Calculated properties

At the DFT (PBEsol) level, rhombohedral VFe4AlSi2 (R-3m) (R-3m-ordered, unlike-pair fraction 50%) shows an enthalpy of formation of -0.6 eV per atom.

According to vdW-DF2, orthorhombic YRu2GaC (Cmcm) (remark: doubtful: it includes the strain energy of another functional's geometry) has an enthalpy of formation of -0.3 eV per atom.

At the PET-OMAD-S+D3(BJ) (machine-learned potential) level, Rb2TeBr2Cl2I2 (C2/m) (-1.5% uniaxial strain along [010]) shows a V/N of 33 Å^3/atom.

At the DFT (PBEsol) level, trigonal SiSn (P3m1) (biaxially strained by -0.75% in the (0001) plane) shows a V/N of 27 Å^3/atom.

At the HSE06 hybrid DFT level, monoclinic MgBe2S3 (Cc) shows a calculated band gap of 4.1 eV.

According to DFT (PBEsol), hexagonal HfZrCu2Ga2 (P-6m2) (P-6m2-ordered, unlike-pair fraction 75%) has a V/N of 16 Å^3/atom.

At the r2SCAN+D3(BJ) level, C5H5NO3 (P-1) (remark: doubtful) shows a hole effective mass m_h* harmonically averaged over directions of 4.824 m_e.

At the optB86b-vdW level, trigonal Fe6CN2 (P-31m) (pressure: 15 GPa) shows an electronic DOS in a window of about ±0.2 eV centered on the Fermi energy of 1.089 states/eV per atom, a spin polarisation of the electronic states near the Fermi level of -42.07 % and a largest single-site spin moment (m_max) of 1.225 μB.